Simulation summary

compound  symmetry  theory  compression modulus [GPa]
ordered Cd0.5Zn0.5Br2  C2/m, no. 12  PBE+D3(BJ)  21